Task: estimate the HSE06 ΔSCF on r2SCAN+rVV10 geometries result for a Cl atom (in AlCl2; bonded to Al) of reacted AlCl3 (split into AlCl2 (on Ga and N) and Cl (on Ga)) on bare GaN(10-10) (coverage 1.01 per nm²) (remark: not checked against measurements; other products may be lower).
Answer: core-level Cl 2p3/2 binding-energy shift (relative to Cl bonded to Al in gaseous AlCl3) -2.05 eV

Q: What does rev-vdW-DF2 give for the reaction Ru(chd)(CO)3* → Ru(CO)3* + chd* on Al-terminated RuAl(100) precovered with 6.2 CH3 per nm² (1.61 nm² cell, chd: 1,3-cyclohexadiene) (remark: this method missed its lab check on clean surfaces' barriers; the clean surface's value is doubtful; DFT didn't follow the whole path; it binds differently on the clean surface)?
A: The energy of the transition state less that on the clean surface, both relative to the gas is 0.77 eV.

Task: estimate the rev-vdW-DF2 result for solid C10H24Cl2GeN6 (SMILES CN(C)C(=[N][Ge]([Cl])([Cl])[N]=C(N(C)C)N(C)C)N(C)C) (molecular solid crystallizing in P21/c, primitive cell containing 4 formula units).
Answer: lowest optical phonon wavenumber at Γ 23 cm-1

Task: estimate the rev-vdW-DF2 result for SiHCl* → SiH* + Cl* on the Ni/Si-terminated NiSi(010) surface (lattice parameters b < a < c) (remark: this method missed its lab check; the saddle is mainly another motion than the bond's breaking).
Answer: activation barrier from the adsorbed reactant 0.45 eV

Q: What does PBEsol on HSE06 geometries give for an O vacancy with 2 Al in place of 2 Hf beside it (charge 0; 1.1 Å into the amorphous HfO2 from the interface; nearest its centre are O at 1.0 Å, Al at 1.4 Å and O at 1.4 Å) in a stack of a-HfO2 on a-In3GaZn2O8 (remark: atoms' shifts narrowly missed their lab check; one small model of the interface; includes a wider rearrangement of the stack; atoms move off their sites)?
A: The initial-state O 1s binding-energy shift caused by the defect (one atom 3.8 Å from the defect's centre) is -0.16 eV, the initial-state Hf 4f binding-energy shift caused by the defect (one atom 3.9 Å from the defect's centre, the lower in value of 2 sorts there) is -0.38 eV, the initial-state Hf 4f binding-energy shift caused by the defect (one atom 3.9 Å from the defect's centre, the higher in value of 2 sorts there) is 0.37 eV, the initial-state Hf 4f binding-energy shift caused by the defect (one atom 4.1 Å from the defect's centre, the lower in value of 2 sorts there) is 0.00 eV, the initial-state Hf 4f binding-energy shift caused by the defect (one atom 4.1 Å from the defect's centre, the higher in value of 2 sorts there) is 0.13 eV and the initial-state O 1s binding-energy shift caused by the defect (one atom 4.2 Å from the defect's centre) is 0.09 eV.

Q: What does r2SCAN+rVV10 give for one Sc atom on a free-standing 1H-WSe2 monolayer with an Se tetravacancy, two adjacent sites vacant in both the top and bottom faces (at the relaxed adatom position) (remark: this method missed its lab check)?
A: The distance from the sheet's mid-plane is 2.09 Å.

Q: What does HSE06 give for a substitutional tungsten impurity at the hafnium site in ferroelectric orthorhombic hafnium oxide (total spin moment of 1 μB in the -3 charge state and 0 μB in the -4 charge state) (remark: such barriers missed their lab check, and real ones can be far lower)?
A: The classical capture barrier from the configuration-coordinate curves (electron capture at charge -3) is 0.06 eV and the Marcus capture barrier (electron capture at charge -3) is 0.04 eV.

Q: What does DD-PBE0 on HSE06 geometries give for the sulfur-boron pair (S_O–B_Si) in quartz (silica) (P3_221, no. 154) (charge 0, spin 1/2, about C1 symmetry, nucleus: S with 1 Si at 2.09 Å, part of the defect and with the most spin) (remark: the isotropic part lacks core polarization)?
A: The isotropic ³³S hyperfine coupling a is 15.5 MHz and the axial ³³S hyperfine coupling b (A∥ = a + 2b) is 84.4 MHz.

Task: estimate the HSE06 result for a substitutional gadolinium impurity at the aluminum site in luzonite Ga3AlAs4 (alloy with an ordered atomic arrangement).
Answer: only stable charge 0.00 e

Q: What does HSE06 on r2SCAN geometries give for an O atom (bonded to 3 In; 3.49 Å from the defect) at an O vacancy holding one H (charge -1; as H on metal; the missing O was bonded to 4 In; nearest metals In at 2.2 Å, In at 2.3 Å, In at 2.5 Å, In at 2.6 Å and Ga at 3.5 Å) in amorphous In-Ga-Zn oxide (In:Ga:Zn = 3:1:1) (remark: such values missed their lab check; a learned potential made the glass; it may ionize in a larger cell; metals trap two of the electrons, and in HSE06 such forms are almost never as stable as charge +1)?
A: The quadrupole coupling C_Q of ¹⁷O is 5.98 MHz.

Q: What does HSE06 on r2SCAN geometries give for an O atom (bonded to 3 In and 1 Ga; 3.62 Å from the defect) at an O vacancy with one H 3.3 Å away (charge -1; as H on metal; the missing O was bonded to 2 Ga and 1 Zn; the metals nearest to the vacant site are Ga at 1.6 Å, In at 2.0 Å, Ga at 2.2 Å, Zn at 3.3 Å and In at 3.7 Å) in amorphous In-Ga-Zn oxide (In:Ga:Zn = 10:1:1) (remark: such values missed their lab check; a learned potential made the glass; it may ionize in a larger cell; metals trap two of the electrons, and in HSE06 such forms are almost never as stable as charge +1; includes a lasting rearrangement of the glass)?
A: The quadrupole coupling C_Q of ¹⁷O is 1.99 MHz.

Q: What does ωB97X-D3(BJ) give for the reactant-complex minimum on the gas-phase potential energy surface for the oxidative addition Mo(CH2CHCHCH2)2 + CH3CH2I → Mo(CH2CHCHCH2)2(C2H5)I (triplet state)?
A: The C-I distance (bond that the reaction breaks) is 2.13 Å, the C-I Mayer bond order (bond that the reaction breaks) is 0.99, the Mo-C distance (bond that the reaction forms) is 3.88 Å, the Mo-C Mayer bond order (bond that the reaction forms) is 0.00, the Mo-I distance (bond that the reaction forms) is 2.71 Å and the Mo-I Mayer bond order (bond that the reaction forms) is 0.57.

Q: What does r2SCAN give for a substitutional platinum impurity at the zirconium site in monoclinic zirconia (net spin moment: 1 μB for charge -3, 0 μB for charge -4, metastable defect configuration for charge -4) (remark: one charge is never the lowest (negative U); it has rearranged away from the named sites; from an extrapolated curve; such values missed their lab check)?
A: The relaxation energy (charge -4, from the geometry of charge -3) is 1.37 eV and the Huang Rhys factor (charge -4, from the geometry of charge -3) is 65.

Q: What does PBEsol give for a substitutional platinum atom in face-centered cubic cobalt (remark: the same calculation in RPBE missed its lab check)?
A: The isotropic principal value of the elastic dipole (positive if it expands the crystal) is 8.4 eV.

Task: estimate the harmonic transition-state theory on RPBE//rev-vdW-DF2 result for Si3H8(ads) → SiH3SiH2SiH2(ads) + H(ads) on Si-terminated tetragonal MoSi2(112), C6H6-precovered at 1.8 nm⁻² (1.65 nm² surface supercell) (remark: any barrier to entering the layer is left out).
Answer: log10 of the reaction probability per collision from the gas (300 °C, if the layer doesn't block it) -13.8

Task: estimate the DD-r2SCAN result for a substitutional hafnium impurity at the germanium site in alpha-quartz germanium dioxide (total spin moment of 1 μB in the +1 charge state and 0 μB in the 0 charge state) (remark: such values missed their lab check).
Answer: vertical emission energy if radiative (electron capture at charge +1) 4.79 eV, vertical photoionization energy (electron release from charge 0) 7.70 eV, vertical emission energy if radiative (hole capture at charge 0) 0.12 eV and vertical photoionization energy (hole release from charge +1) 3.04 eV

Task: estimate the r2SCAN on r2SCAN+rVV10 geometries result for a freestanding (101)-oriented Hf0.5Zr0.5O2 thin film 8 cation layers thick, cut from the ferroelectric orthorhombic Pca2_1 phase (polar axis: c, cation order: alternating Hf/Zr planes, cell: 1×2 (74 Å²), positive face: 3 F⁻ added per cell, negative face: 3 O replaced with F per cell) (remark: not checked against measurements; includes the effect of the field from its faces' net charge; the bare film is only metastable).
Answer: energy change from the bare film (per pair of charges put on the faces, taking up HF and giving off H2O, negative if favorable) -3.418 eV

Task: estimate the DD-r2SCAN result for the tin-lithium pair (Sn_In–Li_Zn) in IGZO (P2/m, no. 10) (cation-ordered model, 6-fold O-coordinated In site, mean neighbour distance 2.19 Å, spin moment 1 μB at charge +1 and 0 μB at charge 0, higher-energy local minimum at charge +1) (remark: the pair isn't bound at some charges).
Answer: mass-weighted displacement ΔQ between the charge states (+1/0) 2.97 amu^½ Å and largest displacement of an atom between the charge states (+1/0) 0.17 Å

Q: What does HSE06 give for an O vacancy near the interface of the (001) face of monoclinic ZrO2 on amorphous SiO2 (site in the amorphous SiO2 film, 3.5 Å off interface 2, CN = 2 (Si)) (remark: one site in one model)?
A: The net spin moment (charge state 0) is 0.00 μB and the shortest distance across the vacancy, Si-Si (charge state 0) is 2.31 Å.

Task: estimate the RPBE result for a single Ni adatom at a B step (with a triangular microfacet) of Rh(111).
Answer: energy at the step's foot relative to the terrace -0.634 eV

Task: estimate the HSE06 result for the oxygen-magnesium pair (O_i–Mg_Si) in β-silicon nitride (charge -1, spin 1/2, about Cs symmetry, nucleus: O with 1 N at 1.34 Å and 1 Mg at 2.25 Å, part of the defect and with the most spin).
Answer: isotropic ¹⁷O hyperfine coupling a -40.2 MHz, axial ¹⁷O hyperfine coupling b (A∥ = a + 2b) -102 MHz, quadrupole coupling eQVzz/h of ¹⁷O 16.7 MHz, field-gradient asymmetry η 0.37, net spin on the atom (in its Voronoi cell) 0.595 electrons and net s spin on the atom (in its PAW sphere) 0.009 electrons

Q: What does r2SCAN give for the silicon-oxygen pair (Si_C–O_C) in 4H-silicon carbide (P6_3mc, no. 186) (global-minimum configuration found for each charge state) (remark: not checked against measurements)?
A: The relaxation volume (charge 0) is 17.3 Å³, the slope of the formation energy with tensile biaxial strain in the (001) plane (charge 0) is -396 meV/%, the slope of the formation energy with tensile strain under uniaxial stress along [100] (charge 0, minimum over orientations) is -245 meV/% and the slope of the formation energy with tensile strain under uniaxial stress along [100] (charge 0, maximum over orientations) is 4 meV/%.

Task: estimate the HSE06 + transition-state theory with r2SCAN prefactors result for Cl_i in a-In-Ga-Zn-O (In:Ga:Zn = 4:2:3) (averaged over sites) (remark: a learned potential made the glass; not checked against measurements; a lower hop is often missed; one hop doesn't show how mobile it is).
Answer: log10 of the lowest-barrier hop's rate per second (charge -1, Cl moves to another place, at 100 °C) -2.9, log10 of the lowest-barrier hop's rate per second (charge -1, Cl moves to another place, at 250 °C) 1.6 and log10 of the lowest-barrier hop's rate per second (charge -1, Cl moves to another place, at 400 °C) 4.0

Q: What does optB88-vdW//rev-vdW-DF2 give for MoOCl4* + Al* → MoOCl3* + AlCl* on Mo(110) (14.3 Al/nm² precoverage) (1.12 nm² surface supercell) (remark: the same calculation in rev-vdW-DF2 missed its lab check on clean surfaces' barriers; only an estimate, as no saddle converged; the clean surface's value is doubtful)?
A: The energy of the transition state less that on the clean surface, both relative to the gas is 2.92 eV.